Computed values

* isolated neutral Mn–I atom pair, ΔE = E_pair − ΣE_atom, lowest electronic state identified: scalar-relativistic CCSD(T) (remark: not checked against measurements) interaction potential at an internuclear distance of 2.2 Å -1.268 eV
* corundum (Al₂O₃), Cl incorporated on the O sublattice (Cl_O), N_defect = 1e20 cm^-3, charge state +1, free-carrier scattering omitted: r²SCAN + T-matrix and Boltzmann transport (remark: this method missed its lab check on dopants that give free carriers; the defect's scattering is probably a little low) defect contribution to the mean phonon scattering rate at 2 THz 0.28 ns⁻¹, defect contribution to the mean phonon scattering rate at 3 THz 1.6 ns⁻¹, defect contribution to the mean phonon scattering rate at 4 THz 6.2 ns⁻¹, defect contribution to the mean phonon scattering rate at 6 THz 110 ns⁻¹, defect contribution to the mean phonon scattering rate at 8 THz 130 ns⁻¹, defect contribution to the mean phonon scattering rate at 12 THz 140 ns⁻¹
* amorphous HfO2 with 6.7 OH per nm², reaction O-H* + MoO2Cl2 → O-MoO2Cl* + HCl, 1.19 nm² cell: optB88-vdW//r²SCAN+rVV10 (remark: r2SCAN+rVV10 missed its lab check on barriers; a lower path may exist; one patch of a glass that a learned potential made) transition-state energy relative to the adsorbed state 0.73 eV, saddle-point energy relative to the isolated reactants -0.97 eV
* gaseous Zn(CF3)2, name: bis(trifluoromethyl)zinc: ωB97X-D3(BJ) zero-point energy 0.728 eV
* boron-doped wurtzite AlN (25% of cation sites) with dopants filling consecutive basal planes in turn, fully relaxed Al₃₆B₁₂N₄₈ supercell, single-domain: PBEsol (remark: not checked against measurements) C11 330 GPa, C12 112 GPa, C13 114 GPa, C33 388 GPa, C44 103 GPa
* A15 Mo3Pt (Pm-3n), r2SCAN structure: HSE06 + Boltzmann transport with a constant relaxation time (remark: the same calculation in r2SCAN missed its lab check on Hall coefficients for a constant mean free path; the lattice has imaginary phonons at 295 K in one or more functionals) ordinary RH (295 K, B → 0) -1.80 ×10⁻¹⁰ m³/C
* an O vacancy near the interface of Al2O3 on GaN(0001), 1.7 Å into the amorphous Al2O3 from interface 2, the N face, (000-1), of GaN against Al2O3, at a site bonded to 3 Al: HSE06 (remark: one site in one model; the defect moves or rebonds away from this site) total spin magnetisation in charge state 0 0.00 μB, d(Al–Al), shortest across the vacancy in the 0 charge state 3.34 Å
* H₂O₂ on an unpassivated Si(100) wafer surface, p(2×2) with buckled dimers, undissociated, 0.85 molecules/nm²: r²SCAN+rVV10 (remark: at best metastable, as a reacted form is lower in r2SCAN+rVV10) distortion energy of the surface on adsorption 0.14 eV, E(adsorbate in adsorbed geometry) − E(relaxed free adsorbate) 0.07 eV, interaction energy of the deformed adsorbate and surface -1.26 eV, ΔEc,nl on adsorption (nonlocal dispersion term) -0.13 eV, ZPE change on adsorption 0.04 eV, highest harmonic wavenumber of the adsorbate 3292 cm⁻¹
* Al₂O₃ on (001) silicon, Al atom (bonded to 4 O at 1.80 to 1.89 Å; 5.8 Å into the amorphous Al2O3 from the interface) in a stack: PBEsol ΔSCF on HSE06 geometries (remark: atoms' shifts narrowly missed their lab check; one small model of the interface; the frozen core made Al's shifts 12% off in test molecules) ΔBE(Al 2p) vs. the amorphous Al₂O₃ interior mean 0.59 eV, Al 2p binding energy shift without final-state screening, measured from the average line inside the amorphous Al₂O₃ 0.67 eV, final-state contribution to the Al 2p core-level shift relative to the mean line inside the amorphous Al₂O₃ -0.08 eV
* α-quartz SiO2 (P3221), F on O's site next to a vacancy of Si, charge 0, spin 1/2, about C1 symmetry, nucleus: O with 2 Si at 1.61 to 1.62 Å, 2.52 Å from the atom with the most spin: DD-PBE0 on HSE06 geometries ¹⁷O isotropic hyperfine coupling constant -5.20 MHz, b(¹⁷O) in A∥ = a + 2b -8.36 MHz, oxygen-17 quadrupole coupling constant (QCC) -5.27 MHz, spin-up minus spin-down electron count in the atom's Voronoi cell 0.041 electrons
* β-Ga₂O₃ (C2/m), Ni incorporated on the Ga sublattice (Ni_Ga), charge 0, spin 1/2, on the Ga site with 6 O at a mean 2.00 Å, about C1 symmetry, nucleus: Ni with 6 O at 1.89 to 2.12 Å, part of the defect and with the most spin: HSE06 (remark: transition-metal guests' couplings missed their lab check; the orbital term is left out, and may be large) b(⁶¹Ni) (A∥ = a_iso + 2b) -72.2 MHz
* B3-type GaN with cation-site occupancies of 8.33% Zn and 4.17% Nb, no applied stress, one SQS realization with cell contents Ga₄₂Zn₄Nb₂N₄₈: r2SCAN (remark: not checked against measurements) energy difference from the wurtzite phase, E − E_wurtzite 48.9 meV per formula unit